{"compound": "beta-gallia", "space_group": "C2/m, #12", "system": "V_Ga–Hf_Ga pair, charge 0, spin 1, on the Ga site with 4 O at a mean 1.84 Å and the Ga site with 4 O at a mean 1.84 Å, about C2h symmetry", "method": "r2SCAN on HSE06 geometries", "total spin population on the Ga atoms [electrons]": -0.04, "total spin population on the Hf atoms [electrons]": 0.00, "total spin population on the O atoms [electrons]": 2.04}
{"compound": "wurtzite gallium mononitride", "space_group": "P6_3mc, #186", "system": "V_Ga–In_Ga pair, Q = 0, S = 3/2, point group ~Cs", "method": "DD-PBE0 on HSE06 geometries", "total spin population on the Ga atoms [electrons]": -0.03, "total spin population on the In atoms [electrons]": 0.00, "total spin population on the N atoms [electrons]": 3.03}